Task: estimate the HSE06 result for a nitrogen interstitial (N_i) in cubic BN (charge +1, spin 1, about D2d symmetry, nucleus: B with 4 N at 1.55 to 1.56 Å, 6.04 Å from the atom with the most spin, mean of 8 alike) (remark: in a test radical the isotropic part was over 25% off the all-electron value).
Answer: isotropic component of the boron-11 hyperfine interaction 0.87 MHz and axial part b of the boron-11 hyperfine tensor (where A∥ = a + 2b) 0.07 MHz

Q: What does PBE0-D3(BJ) give for gaseous InF?
A: The dipole moment is 3.24 D, the HOMO energy, E_HOMO is -7.55 eV, the theoretical E_gap (HOMO-LUMO) is 5.92 eV, the zero-point vibrational energy is 3.1 kJ/mol, the entropy at 298 K and standard pressure is 236 J/(mol K) and the harmonic vibrational frequency of the most intense IR band is 525 cm^-1.

Q: What does r²SCAN+rVV10 give for the reaction MoO2Cl2 → MoO2Cl* + Cl* at a full inhibitor layer of C6H6 (bound by C6H6 → C6H5* + ½ H2; 2.6 per nm²) on bare (110) face of molybdenum (supercell area of 1.54 nm²) (remark: not checked against measurements; the inhibitors move aside, over an unknown barrier)?
A: The reaction energy from the separated reactants to the adsorbed products is -3.02 eV.

Q: What does ωB97M-V/C-PCM//B3LYP-D4 give for the aqueous cleavage of the Si-O bond of Si(OH)3-OSO2OH (a cluster model of SiO2 in sulfuric acid) by water (helped by H3PO4) (3 further explicit waters, etchant at 1 mol/L, an alternative to the lowest path found, associative path) (remark: this method missed its lab check)?
A: The Gibbs free energy barrier at 25 °C (largest rise from the reactants or any preceding minimum) is 36.9 kJ/mol.

Task: estimate the LDA on r²SCAN+rVV10 geometries result for (Al_Zr, V_O) defect pair at the 180° domain wall parallel to (010) in the polar orthorhombic Pca2₁ phase of ZrO2 (X2^- mode changes sign across the DW, polar layers unshifted (locally Pbca), q = +1, pair at (0, 0, 0) and (-0.25, -0.25, 0.25) in the nonpolar reference cell, O_3c site, 1 pair/54 Å² of DW, DW motion by O shifts across the cation plane) (remark: not checked against measurements; uncorrected for its images' field, which can attract the wall).
Answer: Ea for the wall step through the defect, easier direction 0.409 eV, migration barrier for the domain-wall step through the defect, harder direction 0.425 eV, overall activation energy for the domain wall to cross the defect, easier direction 0.934 eV and ΔE_barrier for the DW to pass the defect, overall, harder direction 0.969 eV

Q: What does ωB97X-D3(BJ) give for gaseous GeH(NH2)3⁺ (doublet, cation of: triaminogermane)?
A: The Hirshfeld partial charge on germanium is 0.61 e, the Hirshfeld partial charge on the terminal hydrogen bound to the central germanium is 0.01 e, the min. Hirshfeld charge, single NH2 ligand is 0.01 e, the maximum Hirshfeld group charge q(NH2) of an individual amido ligand is 0.18 e, the Hirshfeld spin on Ge is 0.01 and the Hirshfeld ρs of the terminal H at the central Ge is 0.00.

Task: estimate the PBE0-D3(BJ)//ωB97X-D3(BJ) result for I⁻ formation from gaseous FeI(CO)4 by electron-induced ion-pair dissociation, leaving Fe(CO)4⁺ (remark: not checked against measurements; a ground state's spin is unsure).
Answer: 0 K thermochemical threshold energy 6.53 eV

Task: estimate the r²SCAN+rVV10 result for FE o-phase HfO2 (Pca2_1) containing clusters of adjacent substitutional Y atoms (12.5% of cations) and compensating O vacancies (3.12% of O sites) (zero stress, Hf28Y4O62 supercell, single domain, axis 1 ∥ long axis, axis 3 ∥ P (fluorite reference)) (remark: not checked against measurements).
Answer: piezoelectric stress coefficient e31 0.26 C m⁻², piezoelectric stress coefficient e32 -1.06 C m⁻², piezoelectric stress coefficient e15 0.27 C m⁻² and piezoelectric stress coefficient e24 0.80 C m⁻²

Task: estimate the rev-vdW-DF2//r²SCAN+rVV10 result for SiH2Cl2 on NH2/H-terminated Si(100)-(2×1), one of each per dimer, with the NH2 groups all on one side of the dimer row (non-dissociative adsorption, θ = 0.85 nm⁻²) (remark: not checked against measurements; at best metastable, as a reacted form is lower in r2SCAN+rVV10).
Answer: binding energy to the surface (negative if bound) -0.47 eV

Q: What does PBEsol ΔSCF on r²SCAN+rVV10 geometries give for a C atom (in a molecule with no bond to the surface; bonded to H, O and C) of intact adsorbed butanal on (101) face of alpha-cristobalite SiO2 carrying 4.9 hydroxyls per square nanometre as single silanols (at a coverage of 0.61/nm²) (remark: its lab check passed, but had no case like this; at best metastable, as a reacted form is lower; less sure, as electrons probably drifted into a level that the hole pulls down)?
A: The carbon 1s ionisation energy referred to the adsorbate-free surface's vacuum level after calibration against a single measured line is 293.84 eV.

Q: What does r²SCAN+rVV10 give for a Ti atom (bonded to 4 N, and to O of the surface) of intact adsorbed Ti(NMe2)4 on O-covered Ir(111) (0.25 ML, fcc sites, 2×2) (at a coverage of 0.98/nm²) (remark: partly dissociated, with a bond stretched by over 18%)?
A: The shortest Ti-N bond distance is 1.92 Å, the longest Ti-N bond distance is 2.34 Å, the bond length between adsorbate Ti and surface O is 2.05 Å and the height relative to the topmost heavy atom of the surface before adsorption is 1.5 Å.

Task: estimate the r²SCAN+rVV10 result for the band of the torsion of NH2 bonded to Ga (the highest in wavenumber of 4 such; one mode per cell) on GaN(0001) with 0.75 ML NH2 and 0.25 ML NH3 on the top-layer Ga atoms (simulation cell of 1.0 nm²) (remark: the slab has an unscreened polarization field).
Answer: band composition (share of the assigned motion) 76 %

Q: What does transition-state theory on r²SCAN-D4//PBE0-D3(BJ) give for the gas-phase reaction As(NiPr2)3 → AsH(NiPr2)2 + iPrN=CMe2 (remark: not checked against measurements)?
A: The log10 of the high-pressure-limit unimolecular rate constant k∞ in s⁻¹ at 200 °C is -12.3, the log10 of the high-pressure-limit unimolecular rate constant k∞ in s⁻¹ at 300 °C is -7.8 and the log10 of the high-pressure-limit unimolecular rate constant k∞ in s⁻¹ at 400 °C is -4.6.

Q: What does optB88-vdW//PBE0-D3(BJ) give for the gas-phase reaction CF2CCHCCF → CF2CCCCF + H?
A: The reaction enthalpy at 298 K is 320.7 kJ/mol.

Q: What does r²SCAN+rVV10 give for H2 adsorbed on a full inhibitor layer of (dimethylamino)trimethylsilane (bound by SiMe3(NMe2) + H* → SiC3H9* + C2H7N; 2.0 per nm²) on β-Si3N4(0001) with 6.0 OH and 6.0 NH per nm² (1.50 nm² cell) (remark: the slab has a lower form)?
A: The change in the cell's dipole moment on adsorption (positive if its positive end points outward) is -0.01 e Å, the ZPE correction to E_ads is 0.02 eV and the harmonic adsorption entropy at 250 °C and 1 bar is -50 J/(mol K).

Q: What does r²SCAN + Boltzmann transport give for breithauptite (NiSb) (P63/mmc) (remark: this method missed its lab check)?
A: The electron-phonon resistivity at 673 K along [100] is 18.5 μΩ-cm, the ρph along the c axis at 673 K is 23.9 μΩ-cm and the directionally averaged electron-phonon resistivity at 673 K is 20.0 μΩ-cm.

Task: estimate the LC-ωPBE-D3(BJ)/SMD//B3LYP-D4 result for the aqueous cleavage of the Si-O bond of Si(OH)-O at a corner of the cube Si8O12, whose other corners bear H (a cluster model of SiO2) by F⁻ (3 further explicit waters, etchant at 1 mol/L, associative path) (remark: this method missed its lab check).
Answer: G(reactant complex) − G(separated reactants) at 25 °C 6.6 kJ/mol, ΔG of TS1 for Si-F bond formation at 25 °C with respect to the separate reactants 117.9 kJ/mol, ΔGIM relative to the sum of the isolated reactants (adduct intermediate, T = 25 °C) 7.2 kJ/mol, Gibbs free energy change ΔG on going from the separated reactants to the second TS (Si–O scission) at 25 °C 73.4 kJ/mol and Gibbs free energy of the product complex relative to the separated reactants at 25 °C 30.4 kJ/mol

Q: What does r2SCAN give for Mo-substituted β-Ga2O3 (C2/m, Mo on Ga sites, Mo/(Mo+Ga) = 4.17 at.%, 1.6×10²¹ cm⁻³) (periodic array of neutral dopants, site beside 6 O, at the undoped r2SCAN lattice, site symmetry m) (remark: not checked against measurements)?
A: The mean radius R1 of the first coordination shell of Mo is 2.095 Å, the shortest nearest-neighbour bond length at the molybdenum atom is 2.060 Å, the max. Mo NN distance is 2.134 Å, the off-centre displacement of molybdenum is 0.03 Å, the total spin moment per impurity is 3 μ_B and the mean undoped-host bond length at the substitution site is 1.998 Å.

Q: What does transition-state theory on r²SCAN+rVV10 give for a single Ru adatom on one layer of pseudomorphic Zn on Cu(100) (remark: not checked against measurements; the adatom is metastable, as it's lower once it enters or rearranges the surface; the adatom is partly embedded, or the surface buckles under it; functionals disagree on its spin; the added element's arrangement is assumed; the prefactor is assumed, and may be tenfold off)?
A: The hopping rate per path in the easiest direction at 25 °C is 130 s⁻¹, the hopping rate per path in the easiest direction at 100 °C is 23000 s⁻¹, the hopping rate per path in the easiest direction at 250 °C is 9.1e+06 s⁻¹ and the hopping rate per path in the easiest direction at 400 °C is 2.6e+08 s⁻¹.

Task: estimate the r2SCAN result for interstitial iridium (Ir_i) in alpha-Al2O3 (net spin moment: 1 μB for charge 0, 0 μB for charge -1, metastable defect configuration for charge 0) (remark: one charge is never the lowest (negative U); such values missed their lab check).
Answer: relaxation energy in charge state 0, from the equilibrium geometry of charge state -1 1.68 eV, HR factor, q = 0, starting at the q = -1 geometry 59, accepting-mode phonon energy ħΩ for charge state 0, along the 0/-1 configuration coordinate 23 meV, relaxation energy in charge state -1, from the equilibrium geometry of charge state 0 1.54 eV, HR factor, q = -1, starting at the q = 0 geometry 51 and accepting-mode phonon energy ħΩ for charge state -1, along the 0/-1 configuration coordinate 24 meV

Task: estimate the HSE06 on r²SCAN geometries result for a Zn atom (bonded to 4 O; 3.82 Å from the defect) at interstitial H (charge -1; as a hydroxyl; nearest metals Ga at 2.5 Å, Zn at 2.7 Å, In at 2.8 Å, Ga at 3.4 Å and Zn at 3.6 Å) in amorphous In-Ga-Zn oxide (In:Ga:Zn = 1:1:4) (remark: such values missed their lab check; a learned potential made the glass; metals trap two of the electrons, and in HSE06 such forms are almost never as stable as charge +1; includes a lasting rearrangement of the glass; the sign means little, as η is near 1).
Answer: ⁶⁷Zn quadrupole coupling constant (C_Q) 25.6 MHz

Task: estimate the r2SCAN result for an O atom (bonded to 3 Ga; 3.74 Å from the defect) at an O vacancy (charge +2; the missing O was bonded to 3 Ga; nearest metals Ga at 1.9 Å, Ga at 2.1 Å, Ga at 2.3 Å, Ga at 3.0 Å and Ga at 3.1 Å) in amorphous Ga2O3 (remark: not checked against measurements; a learned potential made the glass; includes a lasting rearrangement of the glass; without the cell's charged background, about 0.2 eV higher per unit of positive charge; with the core hole its sign may differ).
Answer: initial-state contribution to the O 1s binding energy shift from the average over O atoms in the defect-free film 0.24 eV and ΔEB(O 1s, initial state) with respect to the same site in the defect-free cell 0.22 eV

Task: estimate the rev-vdW-DF2 result for the reaction SiH3OCH(CH2N(CH3)2)(CH3)* → SiH2OCH(CH2N(CH3)2)(CH3)* + H* on Ni/Si-terminated NiSi(010) (axes b < a < c) (remark: this method missed its lab check; it probably has a faster way to split).
Answer: ETS − EIS, with the adsorbed reactant as initial state 0.04 eV and transition-state level on the energy profile, with the gas-phase reactant as zero -1.58 eV

Task: estimate the r²SCAN+rVV10 result for the O adatom on freestanding monolayer 2H-WSe2 under 4% biaxial tensile strain (remark: depends on the cell's size; the same atoms are lower as another defect; such values missed their lab check).
Answer: transition level ε(0/-) measured from the VBM 1.36 eV, transition level ε(0/-) measured down from the CBM -0.24 eV and vacuum-aligned ε(0/-1) -4.05 eV

Q: What does HSE06 on r²SCAN geometries give for a Ga atom (neighbours O at 1.82, 1.85 and 1.87 Å; H at 1.55 Å; nearest metal Ga at 3.10 Å; 1.55 Å from the defect) at an O vacancy holding two H (charge 0; as two H on metals; the missing O was bonded to 2 Ga and 2 Zn; nearest metals Zn at 1.8 Å, Ga at 2.0 Å, Ga at 2.1 Å, Zn at 2.3 Å and Ga at 3.3 Å) in amorphous Ga-Zn mixed oxide with a molar Ga-to-Zn ratio of 5:1 (remark: such values missed their lab check; a learned potential made the glass)?
A: The ⁷¹Ga NMR quadrupolar coupling parameter C_Q is 26.7 MHz and the quadrupolar asymmetry parameter ηQ is 0.49.

Task: estimate the r²SCAN-D4/SMD//B3LYP-D4 with no outer waters result for the aqueous conversion of [Sn(C2H8NO)(OH)(H2O)3]²⁺ (roughly square pyramidal, singlet, ligand bound by 1 alcohol OH, protonated at amine N and coordinated alcohol O) to [Sn(C2H8NO)(OH)(H2O)2]²⁺ (seesaw, singlet, ligand bound by 1 alcohol OH, protonated at amine N and coordinated alcohol O) (balanced by liquid water; ligand, in any protonation state: ethanolamine) (remark: not checked against measurements).
Answer: standard Gibbs energy change at 25 °C 3.0 kJ/mol

Task: estimate the HSE06 on r²SCAN+rVV10 geometries result for a free-standing (010) film of 6 cation layers cut from monoclinic (P21/c) Hf0.5Zr0.5O2 (Hf and Zr in alternate planes, with 3 H2O taken up on each face per 27 Å² cell) (remark: not checked against measurements).
Answer: total energy referenced to the bulk monoclinic (P21/c) crystal and isolated H2O molecules at T = 0 K -111.0 meV per cation

Task: estimate the HSE06 result for V_O–2H complex near the interface of a-SiO2 on a-InGaZnO4 (at a depth of 6.4 Å in amorphous InGaZnO4 from interface 1) (remark: one site in one model; one charge is only metastable; the passivant doesn't stay bonded at the defect; includes a wider rearrangement of the stack; an unsure charge correction; its depth differs with its charge; this method missed its lab check).
Answer: (+4/+3) charge transition level above the a-InGaZnO4 VBM 4.21 eV

Task: estimate the r²SCAN+rVV10 result for NbOI2-structured monolayer NbOBr2 (ε_biaxial = -2%, nonpolar geometry using the polar state's lattice vectors) (remark: not checked against measurements; it has no polar well).
Answer: total energy with respect to the polar structure 0.0 meV per 8-atom cell

Task: estimate the r²SCAN on HSE06 geometries result for Y on In's site in bixbyite In2O3 (Ia-3) (charge +1, spin 1/2, on the In site with 6 O at a mean 2.19 Å, about C2 symmetry, nucleus: In with 6 O at 2.15 to 2.18 Å, 2.15 Å from the atom with the most spin).
Answer: indium-115 quadrupole coupling constant eQV_zz/h -80.5 MHz and Voronoi atomic spin population ρ -0.009 electrons

Q: What does HSE06 on r²SCAN+rVV10 geometries give for tellurium-doped ZrO2, antipolar orthorhombic phase (Pbca), dopant concentration 6.25% of cation sites (0 GPa, Zr30Te2O64 quasirandom supercell, single configuration) (remark: not checked against measurements)?
A: The highest occupied electronic level measured from that of the polar Pca2_1 structure, with energies lined up at the anions is 0.03 eV and the ΔE_CBM vs polar Pca21 phase (anion alignment) is -0.20 eV.

Task: estimate the ωB97M-V//ωB97X-D3(BJ) result for an intermediate of the gas-phase ligand exchange Ir(CH2CHCHCH2)Cp + AlH3 → IrH(CH2CHCHCH2) + AlH2Cp (singlet state, old and new bonds both present) (remark: not checked against measurements).
Answer: enthalpy at 298 K with respect to the infinitely separated reactants -89.4 kJ/mol